Simulation summary

1. cubic RuTi [Pm3̄m, No. 221], vacancy-mediated Ge diffusion, substitutional on the Ru site, paired with V_Ru: r2SCAN (remark: this method missed its lab check; an upper bound) Q at fixed vacancy concentration 4.07 eV